Computed values

| Crystal | Symmetry | System | Functional | Remark | Substitution energy [eV] |
|---|---|---|---|---|---|
| In6P5As | C222, No. 21 | Ga on the In site (Ga_In) (next to 1 As and 3 P), 1 out of 12 | r2SCAN | - | -0.10 |
| ZrC (zirconium(IV) carbide) | P63/mmc, No. 194 | N on the C site (N_C), 1 out of 16 | PBEsol | doubtful | -2.87 |
| antifluorite Li2Se | Fm-3m | As substituting for Se, 1 in 16 | PBE | - | 3.04 |
| D022 vanadium trialuminide | - | Si on the Al site (Si_Al) (site 1 of 2), 1 out of 27 | PBE | - | 0.24 |
| zinc blende ZnS | F-43m, No. 216 | N on the S site (N_S), 1 out of 16 | r2SCAN | doubtful | 3.42 |
| Sr2ZrTiO6 | I4/m | Nb substituting for Zr, 1 in 4 | PET-OMat-S (machine-learned potential) | - | 2.18 |
| Mn2NF | R-3m, No. 166 | O on the F site (O_F), 1 out of 7 | r2SCAN+rVV10 | not the ground state; doubtful | -0.30 |
| C49 titanium disilicide | Cmcm, No. 63 | Ta on the Ti site (Ta_Ti), 1 out of 10 | r2SCAN | - | 0.74 |
| LaAgAl3 | I4mm, No. 107 | Si on the Al site (Si_Al) (5-fold site), 1 out of 27 | r2SCAN+D3(BJ) | doubtful | -0.21 |
| HfNbS4 | P-3m1, No. 164 | vanadium on the Nb site, 1 out of 4 | SevenNet-0 (machine-learned potential) | doubtful: it includes the strain energy of another functional's geometry | 0.54 |
| GaAlNP | R3m | Ge substituting for Al, 1 in 7 | r2SCAN+D3(BJ) | doubtful: it includes the strain energy of another functional's geometry | 1.62 |
| Mg2CdZn3O6 | P3m1, No. 156 | N on the O site (N_O) (site 3 of 6), 1 out of 18 | SevenNet-0 (machine-learned potential) | - | 5.15 |